Computed values

Q: What does an independent-particle absorption spectrum (r²SCAN+rVV10, shifted to HSE06's gap) give for NaBe2(BO3)F2 (Cc, monoclinic) (gap: HSE06, wavelength: 589, thickness: 500)?
A: The Abbe no. is 90.8.

Q: What does an independent-particle absorption spectrum (r²SCAN, shifted to HSE06's gap) give for delafossite AgAlO2 (R-3m, rhombohedral) (gap: HSE06, wavelength: 532, thickness: 500)?
A: The Abbe no. is 16.3.

Q: What does an independent-particle absorption spectrum (r²SCAN+rVV10, shifted to HSE06's gap) give for Ra2MgCl6 (Fm-3m) (gap: HSE06, wavelength: 589, thickness: 500)?
A: The Abbe no. is 48.2.

Q: What does an independent-particle absorption spectrum (r²SCAN+rVV10, shifted to HSE06's gap) give for RbAuS (Cmcm, orthorhombic) (gap: HSE06, wavelength: 589, thickness: 500)?
A: The Abbe no. is 14.0.

Q: What does an independent-particle absorption spectrum (r²SCAN, shifted to G0W0's gap) give for anatase TiO2 (I41/amd, tetragonal)?
A: The Abbe no. is 19.3, the variation of the optical absorption onset with polarisation is 0.62 eV, the maximum theoretical power conversion efficiency (PCE) of a solar absorber layer 500 nm thick is 0.0 %, the absorption coefficient at 315 nm is 0.00 per μm, the double refraction for 315 nm light is 0.203 and the optical constant n at 315 nm is 2.84.
Experimentally, TiO2 (I41/amd) has a size of the birefringence of 0.073 (anatase, at 589 nm) and a refractive index of 2.54 (anatase, at 550 nm, mean over crystal directions).

Task: estimate the an independent-particle absorption spectrum (PBEsol, shifted to HSE06's gap) result for AgHfF5 (I-4, tetragonal) (gap: HSE06, wavelength: 589, thickness: 500).
Answer: Abbe no. 61.0

Task: estimate the an independent-particle absorption spectrum (r²SCAN+D4, shifted to HSE06's gap) result for YSeCl (Pmmn, orthorhombic) (gap: HSE06, wavelength: 589, thickness: 500).
Answer: Abbe no. 14.1

Task: estimate the r²SCAN with independent particles and HSE06's gap result for ThO2 (Fm-3m, cubic).
Answer: Abbe no. 49.6

Task: estimate the an independent-particle absorption spectrum (r²SCAN+rVV10, shifted to HSE06's gap) result for GaS (C2/m, monoclinic) (gap: HSE06, wavelength: 589, thickness: 500).
Answer: Abbe no. 13.4

Q: What does an independent-particle absorption spectrum (r²SCAN, shifted to HSE06's gap) give for NaZn3GaO5 (P1, triclinic) (gap: HSE06, wavelength: 589, thickness: 500)?
A: The Abbe no. is 16.8.

Task: estimate the an independent-particle absorption spectrum (r²SCAN, shifted to G0W0's gap) result for La2TiO4S (Imm2, orthorhombic) (remark: on G0W0's gap).
Answer: Abbe no. 30.3, absorption coefficient at 315 nm 0.00 per μm, double refraction for 315 nm light 0.116 and optical constant n at 315 nm 2.25

Task: estimate the an independent-particle absorption spectrum (r²SCAN, shifted to HSE06's gap) result for CsLuO2 (I-42d, tetragonal) (gap: HSE06, wavelength: 589, thickness: 500).
Answer: Abbe no. 40.0